Formula, Space group, Theory, Enthalpy of formation [eV/atom]
Mg2CdO3, No. 71, SevenNet-l3i5 (machine-learned potential), -2.07